Computed values

Calculations on SnSi3 (space group Cmcm) (cell parameters taken from GeSi3) with r²SCAN yield a Debye temperature from elastic constants of 438.2 K.
Calculations on In2PAs (space group P-4m2) with r²SCAN+D3(BJ) yield a Debye temperature from elastic constants of 276.3 K.
With r²SCAN, we obtain for wurtzite cadmium telluride (relaxed from Cmc2_1) a Debye temperature from elastic constants of 158.6 K. Experiment gives CdTe (F-43m) a Debye temperature of 160 K (calorimetric, limit T to 0 K).
Calculations on HfMoN2 (space group P-3m1) with PBE yield a Debye temperature from elastic constants of 607.3 K.
With PBEsol, we obtain for MgZn5STe5 (space group P3m1) a Debye temperature from elastic constants of 217.5 K.
With WC, we obtain for RuFeSe4 (space group P2/m) a Debye temperature from elastic constants of 440.4 K.
With LDA, we obtain for TlAl2P3 (space group I-4m2) a Debye temperature from elastic constants of 357.6 K.
With rigid-ion Morse (force field), we obtain for Ca3ZnO4 (space group Pm-3m) a Debye temperature from elastic constants of 591.1 K.
Calculations on AgBF4 (silver tetrafluoroborate) (space group Cmcm) with PBEsol yield a Debye temperature from elastic constants of 182.7 K.
With AM05, we obtain for wurtzite GaP (space group P63mc) a Debye temperature from elastic constants of 434.0 K. Experiment gives GaP (zincblende, F-43m) a Debye temperature of 456 K.
With PET-OMAD-S (machine-learned potential), we obtain for InB5AsSb5 (space group Cm) a Debye temperature from elastic constants of 361.7 K.
Calculations on K3Mo2O7I (space group P6_3/mmc) with PBEsol yield a Debye temperature from elastic constants of 190.0 K.
Calculations on L12-ordered Fe3Au with PBEsol yield a Debye temperature from elastic constants of 353.8 K.
With PBE, we obtain for MoRu2Al (space group Fm-3m) a Debye temperature from elastic constants of 414.1 K.
With rigid-ion Morse (force field), we obtain for normal spinel magnesium orthostannate a Debye temperature from elastic constants of 476.2 K.
Calculations on Ga5P4As (space group Cm) with GFN1-xTB (tight binding) yield a Debye temperature from elastic constants of 356.6 K.
With LDA, we obtain for BaTiS3 (barium titanium sulfide) (space group R3m) a Debye temperature from elastic constants of 341.6 K.
Calculations on Sc2LuAlO6 (space group R3) with PBE yield a Debye temperature from elastic constants of 562.2 K.
Calculations on alpha-iron with PBEsol yield a Debye temperature from elastic constants of 520.0 K. Experimentally, Fe (Im-3m) has a Debye temperature of 467 K (bulk Fe, approximate value).
With PBEsol, we obtain for SrBiO2Cl (space group Cmcm) a Debye temperature from elastic constants of 202.4 K.
Calculations on AlB2-type yttrium diboride with PBE yield a Debye temperature from elastic constants of 785.1 K.
Calculations on Be3CoO4 (space group I-42m) with PBE yield a Debye temperature from elastic constants of 843.6 K.
Calculations on CsCdClI2 (space group Pmmm) with PBE yield a Debye temperature from elastic constants of 133.7 K.
With PET-OMat-S (machine-learned potential), we obtain for NbMo (space group Pm-3m) a Debye temperature from elastic constants of 321.1 K. Experiment gives Nb0.5Mo0.5 (alloy, bcc, Im-3m) a Debye temperature of 380 K (calorimetric).